Computed values

gas-phase reaction SiCl3(OMe) → SiCl2(OMe) + Cl | ωB97M(2)//PBE0-D3(BJ) | ΔH_diss(298 K) of the bond 472.4 kJ mol⁻¹
the gas-phase dissociation Si(NH2)(OMe)⁻ → Si(OMe)⁻ + NH2 | ωB97M-V//ωB97X-D3(BJ) (remark: not checked against measurements; more diffuse functions might bind the anion more; the ion is at best metastable) | dissociation energy at 0 K 3.55 eV
3C-SiC (F-43m) at a substitutional Bi doping level of 7.6×10²⁰/cm³ (1.56% of C sites), periodic neutral impurities, r2SCAN lattice of the undoped host, spin-orbit coupling neglected | TASK on r2SCAN geometries (remark: not checked against measurements) | free-electron count per dopant 1
alpha-Al2O3 (No. 167), hydrogen–gallium complex (H(i)–Ga(Al)), in the q = +1 charge state | r²SCAN | O Bader charge (one atom, 0.9 Å from the defect center) -1.54 e | O Bader charge (one atom, 1.8 Å from the defect center) -1.60 e | Al Bader charge (one atom, 2.0 Å from the defect center) 2.52 e | Al Bader charge (one atom, 2.1 Å from the defect center) 2.52 e | O Bader charge (one atom, 2.2 Å from the defect center) -1.56 e | O Bader charge (one atom, 2.3 Å from the defect center) -1.61 e
clean AlN(11-20), reaction In(CH3)3(g) → In(CH3)2* + CH3* (dissociative adsorption; In(CH3)2 goes to the N atom and CH3 to the Al atom) at two bonded surface atoms (bare Al and bare N), 1.07 nm² cell | r2SCAN+rVV10 (remark: this method missed its lab check on barriers; a lower path may exist; the saddle covers only part of the step) | activation energy from the adsorbed state 0.35 eV | ΔE‡ measured from the infinitely separated reactants -1.97 eV
fluorinated (111)-oriented slab of bixbyite In2O3 with 3.4 × 10¹⁴ fluorine atoms per cm², reaction In* + 3 F* + 2 NH3(g) → In vacancy + InF3(NH3)2(g) at a top In atom (originally bonded to 3 O and 3 F), 1.78 nm² surface cell | r2SCAN+rVV10 (remark: not checked against measurements) | overall energy of reaction per atom etched 3.89 eV
hydroxylated rutile SnO2(110), with 4.7 terminal OH and 4.7 bridging OH per nm², reaction O-H* + InEt3 → O-InEt2* + C2H6 (first ligand exchange), 1.29 nm² cell | r2SCAN+rVV10 (remark: other bonds change too; sensitive to the slab's thickness) | q_B(reacting H, TS) 0.51 e | q_B(reacting In, TS) 1.35 e | q_B(reacting C, TS) -0.44 e
low-cristobalite SiO2(101) (single-silanol coverage: 4.9 nm⁻²), band of the Si-O stretch of O bonded to Hf and Si (mixed with the bend of OH bonded to Hf and Si; one mode per cell) at the reacting site after the step O-HfCl3* + N2H4 → O-HfCl2(NHNH2)* + HCl (earlier: HfCl4 binds at O-H and loses Cl as HCl), cell area 1.6 nm² | rev-vdW-DF2 (remark: the product may have lower forms) | average length of the stretching bonds 1.621 Å